{"compound": "Au1 La2 Pt3 Si3 Sn1", "space_group": "P1", "method": "PET-OMat-S (machine-learned potential)", "bulk modulus K [GPa]": 111}